Calculated properties

Ru$_7$Sr$_4$Sb$_8$ [Pmma], (100) facet, slab: large by RPBE => adsorption energy of H by RPBE -0.17 eV, adsorption energy of CH3 by RPBE 0.58 eV, adsorption energy of H less that of CH3 by RPBE -0.75 eV